{"compound": "In₂S₅ (001)", "space_group": "P2₁/c", "method": "r²SCAN", "ionization potential [eV]": 6.42}
{"compound": "copper iron selenide (001)", "space_group": "P4̄2m", "method": "r²SCAN", "ionization potential [eV]": 5.17}
{"compound": "Ag₂MgSiS₄ (001)", "space_group": "I4̄2m", "method": "r²SCAN", "ionization potential [eV]": 5.22}
{"compound": "Ge3As2P", "space_group": "C2/m", "system": "(20-1) surface", "method": "r²SCAN", "ionization potential [eV]": 5.30}
{"compound": "CaFe2O4-type BaDy₂O₄ (001)", "method": "r²SCAN", "remark": "4f levels left out", "ionization potential [eV]": 4.86}
{"compound": "Cu2ZnSnSe4", "space_group": "I-42m", "system": "(001) surface", "method": "r²SCAN", "ionization potential [eV]": 4.92}
{"compound": "europium(II) hydride (100)", "space_group": "Pnma", "method": "r²SCAN", "ionization potential [eV]": 2.92}
{"compound": "Cs2SiS3", "space_group": "C2/m", "system": "(11-1) surface", "method": "r2SCAN+rVV10", "ionization potential [eV]": 4.28}
{"compound": "BiMg₂O₂(AsO₄)", "space_group": "Cmcm", "system": "(130)-oriented surface", "method": "r²SCAN", "ionization potential [eV]": 5.87}
{"compound": "Y2MnSbO7", "space_group": "Imma", "system": "(010) surface", "method": "r²SCAN", "ionization potential [eV]": 4.24}
{"compound": "PtS", "space_group": "P42/m", "system": "(121) surface", "method": "r2SCAN+rVV10", "ionization potential [eV]": 5.63}
{"compound": "Ca₅Si₂N₆ (111̄)", "space_group": "C2/c", "method": "r²SCAN", "ionization potential [eV]": 2.66}
{"compound": "MnCr₂O₈ (0001)", "space_group": "P3̄", "method": "r2SCAN+rVV10", "ionization potential [eV]": 8.97}
{"compound": "SrEr2Se4", "space_group": "Pnma", "system": "(100) surface", "method": "r2SCAN+rVV10", "remark": "4f levels left out", "ionization potential [eV]": 5.02}
{"compound": "Mg₂Ga₂Se₂S₃ (0001)", "space_group": "P3̄m1", "method": "r2SCAN+rVV10", "ionization potential [eV]": 5.74}
{"compound": "strontium metaborate (010)", "space_group": "Pbcn", "method": "r²SCAN", "ionization potential [eV]": 6.28}